First-principles data

| compound | functional | shortest P–Mo bond length between adsorbate and surface [Å] |
|---|---|---|
| atomic P adsorbed on Mo/N-terminated β-Mo2N(001) | rev-vdW-DF2 | 2.50 |